Formula; System; Theory; Remark; Si 2p3/2 core-electron binding energy (CEBE) from the adsorbate-free substrate's vacuum level on a scale anchored to one measured line [eV]; XPS chemical shift of Si 2p3/2 from the substrate component [eV]; Initial-state contribution to the Si 2p3/2 core-level shift relative to the substrate peak [eV]; Final-state (screening) contribution to the Si 2p3/2 binding energy shift from the substrate line [eV]
hydroxylated α-cristobalite SiO₂(101) (single silanols, 4.9 OH/nm²); "Si atom (in a molecule with no bond to the surface; bonded to N and 3 C) of intact adsorbed SiMe3(NEt2), adsorbate coverage of 0.61 per nm²"; r2SCAN ΔSCF on r2SCAN+rVV10 geometries; its lab check passed, but had no case like this; 105.95; -2.70; -2.17; -0.53
bare Si(100), with buckled dimers (p(2×2)); "surface Si atom (bonded to 3 Si, and to C of the adsorbate; 0.2 Å below the adsorbate-free surface's top heavy atom) beside reacted GaEt3 (split into C4H10Ga (on Si) and C2H5 (on Si)), coverage 0.85 per nm²"; r2SCAN ΔSCF on r2SCAN+rVV10 geometries; "its lab check passed, but had no case like this; other products may be lower"; 104.60; 0.36; 0.18; 0.18